Calculated properties

When a (211)-oriented surface of TlSe-type In0.5Ga0.5Se [I4/mcm, #140] (terminated by InGa over Se) is calculated with r²SCAN+rVV10, the outward relaxation of surface Ga atoms relative to the slab center is -0.71 Å and the outward relaxation of surface In atoms relative to the slab center is -0.27 Å. When a (0001)-oriented surface of hexagonal Zr5Si3N [P63/mcm, #193] (terminated by half a plane of Zr2N over Zr3Si3) is calculated with r²SCAN, the outward relaxation of surface Zr atoms relative to the slab center is -0.01 Å and the outward relaxation of surface N atoms relative to the slab center is -0.39 Å.